Simulation summary

## fluorinated monoclinic HfO2(001), with 7.6 bridging F per nm², F atom (bonded to N; one of 3 alike) of intact adsorbed NF3, coverage 0.95 per nm²
r2SCAN ΔSCF on r2SCAN+rVV10 geometries results
remark: not checked against measurements; one of several forms of this termination; the surface is metastable, as it has a lower form; at best metastable, as a reacted form is lower
F 1s BE shift, initial-state part (reference: F bonded to N in gas-phase NF<sub>3</sub>): 0.99 eV